DFT results

- amorphous mixed oxide of indium, gallium and zinc in the atomic proportions 3:2:1, O atom (neighbours Ga at 1.91 Å (which has 4 O), Zn at 2.02 Å (4 O), In at 2.16 Å (6 O), In at 2.37 Å (6 O)), undefected host, quenched structure no. 7, broadening width 1 eV, energies corrected to reproduce the experimental peak in ZnO: r2SCAN with a full core hole (remark: such values missed their lab check; a learned potential made the glass) O K-edge absorption onset at a cross section of 0.25 Mb 532.05 eV, O K-edge absorption centroid position in the 528–548 eV window 538.45 eV, energy of the 1st of 2 peaks in the oxygen K-edge X-ray absorption spectrum 533.8 eV, energy of the 2nd of 2 peaks in the O K-edge XANES 536.7 eV
- oxidative addition Co(CH2CHCH2)(CO)2(g) + HI(g) → CoH(CH2CHCH2)I(CO)2(g): ωB97M-V//ωB97X-D3(BJ) (remark: this method missed its lab check on transition metals' reaction enthalpies; a species has a lower, rearranged form; the path may end in a higher isomer of the product) ΔH_r(T = 298 K) -74.1 kJ/mol, Gibbs free energy of reaction at 100 °C and 1 bar -14.8 kJ/mol, Gibbs free energy of reaction at 200 °C and 1 bar 1.2 kJ/mol, Gibbs free energy of reaction at 300 °C and 1 bar 17.1 kJ/mol, Gibbs free energy of reaction at 400 °C and 1 bar 33.0 kJ/mol
- O-deficient orthorhombic Pca2_1 ZrO2 with uncompensated vacancies on 3.12% of the O sites, (111) film, in-plane strain -2% (biaxial), Zr32O62 cell, uniform P → −P via Pbcm, O ions crossing cation planes: r2SCAN+rVV10 mean anion displacement relative to the cations 0.646 Å, mean effective charge of an anion over its switching displacement -2.02 e
- self-supporting (101)-cut sheet of tetragonal anatase (I41/amd) TiO2 made up of 6 layers of cations, 2×1 cell with bare faces: 1 Y substituted for Ti, 1 H_i, 39 Å² cell, dopant layer = 2nd cation layer from the surface: LDA on r2SCAN+rVV10 geometries (remark: the same calculation in r2SCAN+rVV10 missed its lab check) segregation energy relative to the middle of the film (negative = favorable) -0.082 eV per Y
- 4H-SiC(000-1) surface with every top C atom bearing one H, once 24.4 O/nm² have been adsorbed, reaction 1/2 O2(g) → O(surface), 0.98 nm² slab cell: r2SCAN+rVV10 (remark: this method missed its lab check on metals; a rebuilt layer, which a real surface needn't reach; on the hexagonally stacked one of this polytype's two terraces) cumulative average reaction energy up to this coverage, starting from zero -3.14 eV, average reaction energy from 12.2 per nm² to this coverage -3.03 eV
- the reaction HCOOH* → CHOH* + O* on Rh(211) precovered with 2.8 CH2CHCH2 per nm², 1.07 nm² cell: RPBE//rev-vdW-DF2 (remark: the layer rearranges into a higher form than its reference, and a lower one may exist; the barrier may be too high, as the path starts above the reactants' lowest state) reverse E_a relative to isolated adsorbed products 0.93 eV
- the aqueous cleavage of the Si-N bond of Si(NH2)3-NH2 (a cluster model of silicon nitride) by water (helped by HF), 3 further explicit waters, etchant at 1 mol/L, associative path: ωB97M-V/C-PCM//B3LYP-D4 (remark: this method missed its lab check; the change with temperature is unreliable; another of the molecules may react from a side branch more easily; ωB97M-V's Si-N barriers are far below those from measured etch rates) log10(k_Eyring/s⁻¹) per bond at 80 °C with 1 mol/L etchant 6.2
- MgO, pair made of a gallium dopant on a magnesium site and a nitrogen dopant on an oxygen site, lowest-energy configuration for each charge state: HSE06 (remark: not checked against measurements) (+/0) charge transition level above the VBM 1.58 eV, pressure coefficient of the (+1/0) charge transition level with respect to the valence band edge -2 meV/GPa, pressure coefficient of E_C − ε(+1/0) 67 meV/GPa
- Sr-doped polar orthorhombic (Pca2_1) ZrO2 with Sr on 3.12% of cation sites, compensating vacancies on 1.56% and uncompensated vacancies on 3.12% of the O sites, at zero stress, single quasirandom Zr31SrO61 supercell without domain walls, tensor axes: 1 long axis, 3 along P (P = 0 in fluorite): r2SCAN (remark: not checked against measurements) stiffness coefficient C44 79 GPa, stiffness coefficient C55 72 GPa, stiffness coefficient C66 102 GPa
- short-circuited oxide capacitor of tetragonal PbTiO3 (001) (P4mm) on SrRuO3(001) and under SrMoO3(001), both electrodes with SrO termination, 17 cation planes thick, ending in TiO2, cubic perovskite SrRuO3 and cubic perovskite SrMoO3 strained to fit the film, abrupt single-domain model, polarized away from the top interface, planes counted from the interface that the polarization points away from: r2SCAN+rVV10 (remark: not checked against measurements) out-of-plane polar displacement of cations relative to anions in cation layer 13 0.26 Å, out-of-plane polar displacement of cations relative to anions in cation layer 14 0.32 Å, out-of-plane polar displacement of cations relative to anions in cation layer 15 0.24 Å, out-of-plane polar displacement of cations relative to anions in cation layer 16 0.29 Å, out-of-plane polar displacement of cations relative to anions in cation layer 17 0.19 Å
- a-In-Zn-O (cation ratio In:Zn = 1:5), O atom (bonded to 1 In and 2 Zn; 2.89 Å from the defect) at interstitial H (charge -1; as H on metal; nearest metals Zn at 1.7 Å, Zn at 1.8 Å, Zn at 2.2 Å, Zn at 2.7 Å and Zn at 2.7 Å): r2SCAN (remark: not checked against measurements; a learned potential made the glass; usually not the lowest form at this charge; without the cell's charged background, about 0.2 eV higher per unit of positive charge; with the core hole its sign may differ) O 1s binding energy shift in the initial-state approximation, relative to the O mean in the pristine film -0.35 eV, ΔE_B(O 1s, initial state) with respect to the same site in the defect-free cell -0.15 eV
- t-phase (P42/nmc) HfO2 with Al and Sc dopants on 3.12% and 3.12% of the cation sites and compensating vacancies on 1.56% of the O sublattice, stress-free, Hf30AlScO63 SQS supercell, one configuration: PBEsol (remark: the same calculation in r2SCAN+rVV10 missed its lab check; the tetragonal cell is distorted, and is tetragonal only on average) average low-frequency dielectric constant at constant strain 30.6, lowest eigenvalue of the clamped static dielectric tensor 20.6, intermediate principal static κ at fixed strain 32.9, largest principal low-frequency dielectric constant, clamped (fixed strain) 38.4
- a-Ga-Zn-O (cation ratio Ga:Zn = 1:2), Zn atom (bonded to 4 O; 3.97 Å from the defect) at an O vacancy holding one H (charge -1; as H on metal; the missing O was bonded to 1 Ga and 2 Zn; nearest metals Zn at 1.4 Å, Ga at 1.6 Å, Zn at 2.3 Å, Zn at 3.2 Å and Zn at 3.3 Å): r2SCAN (remark: such values missed their lab check; a learned potential made the glass; metals trap two of the electrons, and in HSE06 such forms are almost never as stable as charge +1) electric quadrupole interaction constant C_Q(⁶⁷Zn) 21.4 MHz, EFG asymmetry parameter η 0.29
- the gas-phase silylation Rh(hfac)(CO)2 + SiHCl3 → Rh(SiCl3)(CO)2 + Hhfac, Hhfac: hexafluoroacetylacetone (enol), hfac: hexafluoroacetylacetonate: PBE0-D3(BJ)//ωB97X-D3(BJ) (remark: not checked against measurements) singlet TS enthalpy at 298 K with respect to the isolated reactants (step 2 of 2) 84.7 kJ/mol
- monoclinic ZrO2 (P21/c), Cl on O's site next to Ge on Zr's site, charge -1, on the O site with 3 Zr at 2.05 to 2.16 Å: r2SCAN QTAIM charge of a single O atom 4.9 Å away from the defect centre -1.30 e, QTAIM charge of a single O atom 5.0 Å away from the defect centre -1.30 e
- a-HfSiO4, reaction Hf-O + CH3OH → Hf-OCH3 + H-O of one molecule with one Hf-O bond, initial state, molecule next to a typical 2.11 Å bond, attacked Hf [6 O], leaving O [1 Si, 2 Hf, 92° and 135° to the bond]: r2SCAN+rVV10 (remark: a learned potential made the glass) atoms-in-molecules (AIM) charge on the Hf undergoing attack 2.69 e, leaving O Bader charge -1.49 e, Bader charge q of the O from the incoming molecule -1.22 e, QTAIM charge of the transferred H atom 0.66 e
- Ru interstitial inside the layer of free-standing monolayer 2H-MoS2: r2SCAN+rVV10 (remark: the same atoms are lower as another defect; not checked against measurements) binding energy of the free neutral atom to the sheet (positive if bound) 1.85 eV
- amorphous In-Ga oxide (In:Ga = 2:1), O atom (bonded to 3 In and 1 Ga; 3.79 Å from the defect) (the higher in coupling of 2 such) at interstitial H (charge +1; as a hydroxyl; nearest metals In at 2.5 Å, In at 2.6 Å, In at 2.8 Å, Ga at 2.8 Å and In at 3.1 Å): LAK on r2SCAN geometries (remark: such values missed their lab check; a learned potential made the glass) electric quadrupole coupling constant C_Q of the O-17 nucleus 3.98 MHz
- C at the Σ19 (331)[1-10] symmetric tilt CSL boundary in fcc Cu, interstitial solute, areal density 0.9 nm⁻²: LAK + Landauer transport (remark: the same calculation in r2SCAN missed its lab check on pure metals' clean boundaries; may not be converged) segregation-induced change in GB specific resistance 0.052 fΩ m², areal resistance 0.315 fΩ m², R̄ 26.7 %, conductance per area from the Landauer formula 0.8458 ×10¹⁵ S/m²
- amorphous mixed oxide of indium, gallium and zinc in the atomic proportions 2:1:3, O atom (neighbours Zn at 2.02 Å (which has 5 O), Ga at 2.07 Å (5 O), In at 2.15 Å (5 O), In at 2.25 Å (6 O)), undefected host, quenched structure no. 2, broadening width 1 eV, energies corrected to reproduce the experimental peak in ZnO: r2SCAN with half a core hole (remark: such values missed their lab check; a learned potential made the glass) O K-edge absorption onset at a cross section of 0.25 Mb 531.60 eV, O K-edge absorption centroid position in the 528–548 eV window 538.53 eV, energy of the 1st of 3 peaks in the oxygen K-edge X-ray absorption spectrum 535.1 eV, energy of the 2nd of 3 peaks in the O K-edge XANES 537.7 eV, photon energy at the 3rd of 3 O K-edge absorption maxima 541.1 eV
- Ruddlesden-Popper phase Sr5Ti4O13 with 1 Ba substituted for Sr in a cell of 2 formula units, stress-free, space group Amm2, the ideal Ruddlesden-Popper cell's axes a ≤ b, single domain at 0 K and fixed strain: r2SCAN+rVV10 with PBEsol's Born charges and ε∞ (remark: this method missed its lab check; functionals disagree on whether it's polar; its symmetry isn't settled) a-axis relative permittivity between −1 and +1 MV/cm 179, ΔP_a at E = 1 MV/cm 15.74 μC/cm2, stored energy density at 1 MV/cm along a 4.82 J/cm³
- amorphous Ga-Zn oxide (Ga:Zn = 1:5), Zn atom (bonded to 4 O; 3.79 Å from the defect) at an O vacancy (charge 0; the missing O was bonded to 4 Zn; nearest metals Zn at 1.6 Å, Zn at 1.7 Å, Zn at 1.7 Å, Zn at 2.0 Å and Zn at 3.1 Å): HSE06 on r2SCAN geometries (remark: such values missed their lab check; a learned potential made the glass; the sign means little, as η is near 1) electric quadrupole interaction constant C_Q(⁶⁷Zn) 19.6 MHz
- β-Si3N4(0001) slab with 6.0 NH2 and 6.0 NH surface sites per nm², reaction N-Zr(NH2)2(NMe2)* + NH3 → N-Zr(NH2)3* + HNMe2 (co-reactant's ligand exchange; following N-H* + Zr(NMe2)4 → N-Zr(NMe2)3* + HNMe2 and then N-Zr(NMe2)3* + NH3 → N-Zr(NH2)(NMe2)2* + HNMe2 and then N-Zr(NH2)(NMe2)2* + NH3 → N-Zr(NH2)2(NMe2)* + HNMe2; the grafted Zr is bonded to one N, one NH and one NH2 of the surface), A_cell = 1.50 nm²: transition-state theory on HSE06-D3(BJ)//r2SCAN+rVV10 with a ωB97M-V cluster correction (remark: r2SCAN+rVV10 missed its lab check on barriers) log10 of the reaction rate per free site (s⁻¹) from the gas phase at 1 Torr and 100 °C -1.0, log10 of the reaction rate per free site (s⁻¹) from the gas phase at 1 Torr and 200 °C -0.4, log10 of the reaction rate per free site (s⁻¹) from the gas phase at 1 Torr and 300 °C 0.0, log10 of the reaction rate per free site (s⁻¹) from the gas phase at 1 Torr and 400 °C 0.3, base-10 log of the elementary-step rate constant, in s⁻¹, from the adsorbed initial state at 100 °C 1.8, base-10 log of the elementary-step rate constant, in s⁻¹, from the adsorbed initial state at 200 °C 4.1
- trisilylamine adsorbed on a free monolayer of WS2, intact molecule, surface coverage 0.72 nm^-2: r2SCAN+rVV10 shortest nonbonded Si···S distance between adsorbate Si and surface S 3.92 Å
- an As vacancy near the interface of Al2O3 on In-terminated InAs(001), 2.0 Å into the InAs from interface 1, the upper cation-terminated (001) face of InAs against Al2O3: HSE06 (remark: one site in one model; shallow levels aren't counted; a nearby site is lower; a lower state of another sort isn't counted; includes a wider rearrangement of the stack; the defect moves or rebonds away from this site) stable charge state q at E_F = E_V (InAs) 3 e, stable charge state for the Fermi level at the InAs conduction band minimum 1 e
- HfZrO4 (#7), pair made of a lanthanum dopant on a zirconium site and an yttrium dopant on a zirconium site, polar orthorhombic phase, alternating Hf/Zr (001) layers, charge state -1, S = 1/2, approximately C1 symmetry: PBEsol on HSE06 geometries (remark: this charge is never the stable one) total spin population on the Hf atoms 0.00 electrons, total spin population on the La atoms 0.04 electrons, total spin population on the O atoms 0.97 electrons, total spin population on the Y atoms 0.00 electrons, total spin population on the Zr atoms -0.01 electrons
- a-In-Zn-O (cation ratio In:Zn = 2:1), In atom (neighbours O at 2.16, 2.23, 2.23, 2.27 and 2.31 Å; H at 1.86 Å; nearest metal Zn at 3.19 Å; 1.86 Å from the defect) at an O vacancy holding two H (charge +2; as one H on metal and a hydroxyl; the missing O was bonded to 2 In and 2 Zn; nearest metals Zn at 2.2 Å, In at 2.2 Å, Zn at 2.3 Å, In at 2.6 Å and In at 2.9 Å): LAK on r2SCAN geometries (remark: such values missed their lab check, which had only other elements; a learned potential made the glass; includes a lasting rearrangement of the glass) quadrupole coupling constant C_Q of ¹¹⁵In -180 MHz, EFG asymmetry parameter η 0.83
- bare, unpassivated amorphous Al2O3, Si atom (in C3H9Si; bonded to 3 C, and to O of the surface) of reacted SiMe3Cl (split into C3H9Si (on O) and Cl (on Al)), at a coverage of 0.90/nm²: PBEsol ΔSCF on r2SCAN+rVV10 geometries (remark: not checked against measurements; one small patch, and a learned potential made the glass; other products may be lower) Si 2p3/2 core-level shift with respect to Si bound to 3 C and Cl in gaseous trimethylchlorosilane -0.32 eV
- diffusion of the W self-interstitial along the coincidence interface of tetragonal WSi2(110) with Ta-terminated WC-type TaN(0001), lattices matched 4:9 by surface cells, in-plane rotation 0.2°, TaN lattice strained to fit by 3.1% and 2.3%: PBEsol (remark: the same calculation in r2SCAN missed its lab check; an idealized interface; may depend on the cell's width; the defect's lowest form includes an antisite, and might come apart; a path might leave an antisite behind) energy barrier to migration along [-111] 3.09 eV, in-plane diffusion barrier normal to [-111] 3.09 eV, lowest-direction migration energy relative to bulk 1.51 eV, migration barrier in the easiest direction minus the bulk's, plus the segregation energy -3.03 eV
- interstitial H near the interface of GeO2 on Ge(111), 2.9 Å into the Ge from interface 1, bonded to 1 Ge at charge +1, bonded to 1 Ge at charge -1: HSE06 (remark: one site in one model; its depth differs with its charge; this method missed its lab check) effective correlation energy U_eff at charge state 0 0.00 eV
- a free-standing (001) film of 6 cation layers cut from polar orthorhombic (Pca21) ZrO2, polar axis c, 1×2 cell, with 2 × (OH⁻ added on the positive face and H⁺ added on the negative face), doped with 1 Sn for Zr per 53 Å² cell, dopants in the middle layers: PBEsol on r2SCAN+rVV10 geometries (remark: not checked against measurements; sensitive to the arrangement of H; its sign can depend on which middle layer the dopants took) ΔE_vac(doped) − ΔE_vac(undoped) with ΔE_vac taken as positive minus negative polar face 0.12 eV
- monoclinic HfO2 (#14), selenium dopant on an oxygen site, charge -1, spin 1/2, on the O site with 3 Hf at a mean 2.08 Å, about C1 symmetry, nucleus: Hf with 6 O at 2.13 to 2.25 Å and 1 Se at 2.47 Å, with the most spin: r2SCAN on HSE06 geometries (remark: hardly checked against measurements for such a metal; the orbital term is left out, and may be large; the isotropic part lacks core polarization) isotropic hyperfine coupling constant of ¹⁷⁷Hf -26.4 MHz, ¹⁷⁷Hf dipolar HFC A_dip (A∥ = A_iso + 2A_dip) -4.75 MHz